compound	symmetry	case	functional	remark	Voronoi atomic spin population ρ [electrons]
diamond cubic Si	Fd-3m	Sn–vacancy pair (V_Si–Sn_Si), charge +1, spin 1/2, about C2h symmetry, nucleus: Si with 3 Si at 2.35 to 2.39 Å and 1 Sn at 2.87 Å, with the most spin, mean of 2 alike	PBEsol on HSE06 geometries	sensitive to the k-mesh	0.138